Compound & Case & Theory & Remark & Result \\
\hline
surface reaction MoO(OH)Br$_{2}$_ads → MoOBr$_{2}$_ads + OH_ads over Mo(321) & - & optB88-vdW//rev-vdW-DF2 & this method puts whole depositions too far uphill; a pose with a barely broken bond is lower & ΔE$_{rxn}$ (species adsorbed separately) -0.53 eV \\
gaseous GeH2(OH)⁻ & singlet, anion of: dihydrido(hydroxo)germanium & ωB97X-D3(BJ) & - & net atomic charge of germanium in the Hirshfeld scheme -0.27 e; q$_{Hirshfeld}$ of each terminal H on the central Ge -0.19 e; net Hirshfeld charge of the hydroxide ligand -0.35 e \\
cassiterite (SnO$_{2}$) & N$_{\mathrm{O}}$-H$_{\mathrm{i}}$ associate, charge +1, spin 1/2, about Cs symmetry, nucleus: O with 3 Sn at 2.06 to 2.07 Å, 2.93 Å from the atom with the most spin, mean of 2 alike & DD-PBE0 on HSE06 geometries & a lower, rearranged state exists & ¹⁷O A$_{iso}$ -0.30 MHz; anisotropic ¹⁷O hyperfine coupling constant b (A∥ = a + 2b) -1.62 MHz; ¹⁷O nuclear quadrupole coupling e²Qq/h 6.41 MHz; net spin within the atom's Voronoi cell 0.006 electrons \\
gaseous Ni(EtCp)(OH)⁺ & doublet, cation of: (ethylcyclopentadienyl)(hydroxo)nickel & ωB97X-D3(BJ) & - & ZPE correction 4.190 eV \\
normal-density amorphous SiO$_{2}$ generated by bond switching & reaction Si-O + H2O → Si-OH + H-O of one molecule with one Si-O bond, at the TS for cleavage of one typical Si–O bond (length 1.62 Å, Si–O–Si angle 157°, Si center bound to 4 O, departing O to 2 Si) & r2SCAN+rVV10 & the glass is a bond-switching model & Si(attacked)–O(leaving) distance 1.90 Å; distance from the molecule-derived O to the attacked Si site 1.77 Å; separation between the incoming molecule's O and the transferred H 1.51 Å; d(O_leaving–H_transferred) 1.03 Å \\
amorphous 4:2:3 indium-gallium-zinc oxide & H atom (of a hydroxyl; nearest O at 0.974 and 2.12 Å; its O has In at 2.14 Å (which has 5 O), In at 2.22 Å (6 O)) at interstitial H (charge -1; as a hydroxyl; nearest metals In at 2.6 Å, In at 2.7 Å, In at 3.0 Å, Zn at 3.0 Å and In at 3.2 Å) & r2SCAN & such values missed their lab check, which had only other elements; a learned potential made the glass; metals trap two of the electrons, and in HSE06 such forms are almost never as stable as charge +1 & C_Q (e²qQ/h) of ²H 0.274 MHz; η (EFG) 0.02 \\
the gas-phase dissociation GeH2(OMe)2 → GeH(OMe)2 + H & - & CCSD(T)//ωB97X-D3(BJ) & not checked against measurements & bond dissociation energy at 0 K 3.59 eV \\
4H-SiC (11-20) surface with the remaining sites H-covered & reaction H2(g) + Cl* → H* + HCl(g) (exchange with a surface group; the two bonds swap partners) at a surface Si atom, H on an adjacent C, 1.07 nm² surface cell & ωB97M-V//r2SCAN+rVV10 & not checked against measurements & E$_{a}$ from the adsorbed state 2.43 eV; transition-state energy relative to the separated reactants 2.36 eV; backward barrier from the adsorbed products 1.54 eV \\
aqueous cleavage of the Si-O bond of Si(OH)3-OSi(OH)3 (a cluster model of SiO2) by water (helped by acetic acid) & plus 3 explicit H2O, etchant conc. 1 M, proceeding associatively & ωB97M-V/SMD//B3LYP-D4 & this method missed its lab check & G$_{rel}$ of the reactant complex (RC) at 25 °C, with the infinitely separated reactants set to zero 1.7 kJ mol⁻¹; G(TS1) − ΣG(isolated reactants) at 25 °C (Si–O bond formation and 2 H transfers) 75.3 kJ mol⁻¹; relative free energy ΔG of the adduct IM1 at 25 °C (separated reactants taken as zero) 67.3 kJ mol⁻¹; G(TS2, 2 H transfers) − G(separated reactants) at 25 °C 84.5 kJ mol⁻¹; Gibbs free energy of the second intermediate (adduct) relative to the separated reactants at 25 °C 68.0 kJ mol⁻¹; free energy of the product complex with respect to the isolated reactants at 25 °C 22.9 kJ mol⁻¹ \\
adsorbed N(CH$_{3}$)$_{3}$ on the (110) surface of tungsten & periodic surface cell of 1.14 square nanometres & RPBE//rev-vdW-DF2 & - & average adsorption energy per adsorbate at a coverage of 0.9 nm⁻² (negative if bound) -0.17 eV; average adsorption energy per adsorbate at a coverage of 1.8 nm⁻² (negative if bound) -0.08 eV; average adsorption energy per adsorbate at a coverage of 2.6 nm⁻² (negative if bound) 0.17 eV; average adsorption energy per adsorbate at a coverage of 3.5 nm⁻² (negative if bound) 0.43 eV \\
MeOH adsorbed on β-Si3N4(0001) with 6.0 NH2 and 6.0 NH per nm² & non-dissociative adsorption, θ = 0.67 nm⁻² & RPA@PBEsol//r2SCAN+rVV10 & not checked against measurements & adsorption energy (negative if bound) -0.40 eV \\
polar orthorhombic (Pca21) Hf$_{0.5}$Zr$_{0.5}$O$_{2}$ with Y on 6.25% of the cation sites and compensating vacancies on 1.56% of the O sites & (001) film with ε$_{xx}$ = ε$_{yy}$ = -2% in the film plane, one Hf$_{15}$Zr$_{15}$Y$_{2}$O$_{63}$ SQS supercell, homogeneous reversal via space group Pbcm, O atoms traversing the cation planes & r2SCAN & the same calculation in r2SCAN+rVV10 missed its lab check; real films switch at far lower fields & forward intrinsic coercive field (maximum-slope estimate from the switching path) 18.3 MV/cm; intrinsic coercive field from max. dE/dP along the path, backward switching 17.7 MV/cm \\
the reaction cyclo[CCCH2CH2CHCHCHCH2]* → cyclo[CCCH2CH2CCHCHCH2]* + H* on Rh(211) & - & harmonic transition-state theory on RPBE//rev-vdW-DF2 & - & log10 of the forward rate coefficient in s⁻¹ at 200 °C 2.1; log10 of the forward rate coefficient in s⁻¹ at 300 °C 4.0; log10 of the forward rate coefficient in s⁻¹ at 400 °C 5.4; log10 of the reverse reaction rate per site in s⁻¹ at unit coverages and 300 °C 8.0 \\
aqueous cleavage of the Si-O bond of Si(CH3)3-OSi(OH)3 (a cluster model of a silylated oxide or low-k film) by acetic acid & plus 3 explicit H2O, etchant conc. 1 M, proceeding associatively & ωB97M-V/SMD//B3LYP-D4 & this method missed its lab check; the change with temperature is unreliable & Gibbs free energy of activation ΔG‡ at 80 °C for the greatest climb from the reactants or any previously reached minimum 129.1 kJ mol⁻¹; log10(k$_{Eyring}$/s⁻¹) per bond at 80 °C with 1 mol/L etchant -6.2 \\
AlN (10-10) face with all top aluminum sites singly occupied by NH$_{2}$ and all top nitrogen sites singly occupied by hydrogen & surface N atom (bonded to 2 H and Al, and to Al of the adsorbate; donating 2 H bonds to N; level with the adsorbate-free surface's top heavy atom) beside the adsorbed product of the step N-AlMe2* + NH3 → N-AlMe(NH2)* + CH4 (earlier: AlMe3 monomer binds at N-H and loses Me as CH4), surface concentration Γ = 1.08 nm⁻² & HSE06 ΔSCF on r2SCAN+rVV10 geometries & its lab check passed, but had no case like this; the product may have lower forms & N 1s binding energy (referenced to the vacuum level of the adsorbate-free surface, calibrated to one measured line) 402.73 eV; N 1s chemical shift referenced to the substrate's own N 1s line 1.79 eV \\
conversion of surface-bound cyclo[C(CHC)CH(O)CHCHCHCH] to cyclo[C(CHC)CH(O)CHCCHCH] by O adatoms, with OH* as co-product, on Ru(10-11) & - & r2SCAN+rVV10//rev-vdW-DF2 & the same calculation in rev-vdW-DF2 missed its lab check & activation energy relative to the separately adsorbed reactants 1.50 eV \\
amorphous 2:1:2 indium-gallium-zinc oxide & H atom (neighbours In at 1.80 Å (which has 4 O), Zn at 1.80 Å (4 O); nearest O at 2.48 and 2.55 Å) at interstitial H (charge -1; as H on metal; nearest metals In at 1.8 Å, Zn at 1.8 Å, In at 3.0 Å, Zn at 3.1 Å and Zn at 3.2 Å) & HSE06 on r2SCAN geometries & such values missed their lab check, which had only other elements; a learned potential made the glass; usually not the lowest form at this charge & C_Q (e²qQ/h) of ²H 0.042 MHz; η (EFG) 0.82 \\
SiCl$_{2}$N(C(CH$_{3}$)(NCH$_{3}$))(CH$_{3}$) adsorbed on a nickel/silicon-terminated NiSi(111) slab & - & rev-vdW-DF2 & this method missed its lab check & formation energy referenced to gas-phase CH$_{4}$, NH$_{3}$, SiH$_{4}$, HCl and H$_{2}$ -0.05 eV \\
reaction SiF* + H* → HF* + Si* on Si-terminated NiSi$_{2}$(111) & - & optB88-vdW//rev-vdW-DF2 & not checked against measurements & ΔE$_{rxn}$ (species adsorbed separately) 1.05 eV \\
the gas-phase reaction SiH2I2 → SiH2I + I & - & ωB97M-V//PBE0-D3(BJ) & - & BDE at 298 K 292.3 kJ mol⁻¹; reaction Gibbs energy, Δ$_{r}$G, at T = 298 K and p = 1 bar 251 kJ mol⁻¹; reaction Gibbs energy, Δ$_{r}$G, at T = 500 K and p = 1 bar 223 kJ mol⁻¹; reaction Gibbs energy, Δ$_{r}$G, at T = 700 K and p = 1 bar 194 kJ mol⁻¹ \\
BCl$_{3}$ on an a-Al$_{2}$O$_{3}$ slab with a surface density of 7.2 F per nm² & non-dissociative adsorption, θ = 0.90 nm⁻² & RPBE-D3//r2SCAN+rVV10 & not checked against measurements; partly dissociated, with a bond stretched by over 18%; one small patch, and a learned potential made the glass; the surface is metastable, as it has a lower form; at best metastable, as a reacted form is lower in r2SCAN+rVV10; a bond of the surface opens & adsorption energy (negative if bound) -1.22 eV \\
O adatom on a bare RuO$_{2}$(110) slab & at an adsorbate coverage of 0.85 per square nanometre & r2SCAN+rVV10 & may include a change of the slab's magnetic state; the slab's magnetism is unchecked; the slab's magnetism is probably much exaggerated & net Bader charge of the adsorbate -0.56 e; adsorbate-induced work-function shift, Δφ 0.38 eV; absolute net spin population of the adsorbate from Hirshfeld analysis 0.42 μB \\
wurtzite GaN alloyed with Zn and Si at 16.7% and 16.7% of the cation sites, respectively & (0001) film, equibiaxial strain 0%, one SQS realization, cell contents Ga$_{32}$Zn$_{8}$Si$_{8}$N$_{48}$ & r2SCAN+rVV10 & - & mean Bader charge on Ga atoms 1.67 e; mean Bader charge on Zn atoms 1.12 e; mean Bader charge on Si atoms 3.14 e; mean Bader charge on N atoms -1.83 e \\
N-Si2Al dangling bond near the polar Al$_{0.25}$Ga$_{0.75}$N/Si$_{3}$N$_{4}$ interfaces & 1.2 Å into the amorphous Si3N4 from interface 1, the metal face, (0001), of Al0.25Ga0.75N against Si3N4, total charge 0, reaction: N-H + H′2 → N-H′ + HH′ & HSE06 & one path at one site in one model; an end point may not be fully relaxed; more than one step, with one saddle converged; not checked against measurements & energy at the top of the reaction barrier, taking the isolated uncharged passivated site plus H$_{2}$ in vacuum as zero 2.51 eV \\
regular Hf-O bond near the interface of monoclinic HfO2(001) on amorphous SiO2 & 0.3 Å into the monoclinic HfO2 from interface 1, total charge 0, reaction: Hf-O + H2O → Hf-OH + H-O & HSE06 & one path at one site in one model; not checked against measurements & forward energy barrier 1.50 eV; reverse barrier 0.93 eV; energy of reaction (final minus initial state) 0.57 eV \\
hydroxylated monoclinic HfO2(-111), with 2.3 terminal OH and 2.3 bridging OH per nm² & Hf atom (in Br3Hf; bonded to 3 Br, and to 3 O of the surface) of the adsorbed product of the step O-H* + HfBr4 → O-HfBr3* + HBr, coverage 0.76 per nm² & PBEsol ΔSCF on r2SCAN+rVV10 geometries & its lab check passed, but had no case like this; its calibration, in a metal, may not carry over; the product may have lower forms; less sure for a transition metal in a compound & Hf 4f7/2 binding energy (referenced to the vacuum level of the adsorbate-free surface, calibrated to one measured line) 21.43 eV \\
the reaction Ru(C6H6)(chd)* → Ru(cyclo[CH2CHCHCHCHCH])(C6H6)* + H* on Al-terminated RuAl(100) & chd: 1,3-cyclohexadiene & optB88-vdW//rev-vdW-DF2 & this method puts whole depositions too far uphill & ΔE$_{rxn}$ (species adsorbed separately) -1.29 eV \\
gas-phase reaction Ga(iPr-amd) + H2O → Ga(OH) + HiPr-amd & iPr-amd: N,N'-diisopropylacetamidinato & PBE0-D3(BJ) & - & size of the imaginary frequency along the reaction coordinate at the transition state 67 1/cm; R$_{TS}$(O-H) for bond breaking 1.044 Å; R$_{TS}$(Ga-N) for bond breaking 2.880 Å; N-H distance of the forming bond at the TS 1.548 Å; Ga-O distance of the forming bond at the TS 2.219 Å \\
Si dangling bond (backed by three O) with added Cl near the interface of SiO2 on Si(001) & 3.1 Å into the a-SiO$_{2}$ from interface 1 & HISS & one site in one model; the site was built around H, so may be tight; a lower structure may be missing; not checked against measurements & binding energy E$_{b}$ referenced to an isolated Cl atom, positive for a bound state, with the defect charge unchanged at 0 5.03 eV; binding energy E$_{b}$ with respect to a free Cl atom (E$_{F}$ at the Si VBM, E$_{b}$ > 0 if bound) 4.61 eV; energy gained on binding a free chlorine atom when the Fermi level lies at silicon mid-gap 5.03 eV; energy gained on binding a free chlorine atom when the Fermi level lies at the conduction band minimum of silicon 5.03 eV \\
C54 TiSi2(001) under a thin melt-quenched Al2O3 layer & layer of 51 atoms per nm², mean of 2 samples, 157 Å² surface cell, with a the shortest axis and c the longest & PBEsol + Boltzmann transport & the same calculation in r2SCAN missed its lab check on pure metals; a learned potential made the layer; the bare face reconstructs in this cell & surface diffuseness 1 − p (0 = fully specular) 0.551; surface-scattering contribution to the resistivity–thickness product per surface, thick-film limit, averaged over current directions 9.08 μΩ cm nm; surface-scattering contribution to the resistivity–thickness product per surface, thick-film limit, current along [100] 9.19 μΩ cm nm; surface-scattering contribution to the resistivity–thickness product per surface, thick-film limit, current along [010] 8.97 μΩ cm nm \\
unsupported 8-cation-layer (101) slab cleaved from ferroelectric o-ZrO$_{2}$ (Pca21) & polar direction c, strained +3% along both in-plane directions, compensating ions added per 39 Å² cell: 1 OH⁻ on the positive side, 1 H⁺ on the negative side & r2SCAN+rVV10 & not checked against measurements & relative polar displacement (film center/bulk, along P$_{bulk}$) 112 %; magnitude of the in-plane cation–anion polar displacement at the film center 0.175 Å; cation off-centering with respect to the anion sublattice in the middle of the film, toward the positive face 0.202 Å \\
Mo adatom on Mo/Si-terminated A15 Mo3Si(100) & unreconstructed surface, lowest-energy termination & PBEsol & the same calculation in r2SCAN missed its lab check on pure metals' adatoms & hopping barrier in the faster of two perpendicular in-plane directions 1.83 eV; activation energy of diffusion, formation plus migration (along the faster of two perpendicular surface axes, stoichiometric crystal at 300 °C) 3.20 eV; E$_{m}$ (slower of two perpendicular surface axes) 1.89 eV; activation energy of diffusion, formation plus migration (along the slower of two perpendicular surface axes, stoichiometric crystal at 300 °C) 3.26 eV \\